Simulation summary

r2SCAN+rVV10 run on Ba2PdAg3Sb4 (P-4m2) finished: DOS(EF) (with SOC) = 0.43 per eV per atom